When GeSi2O6 (C222) is calculated with PET-OMat-S+D3(BJ) (machine-learned potential), the volume is 14.7 Å3/atom.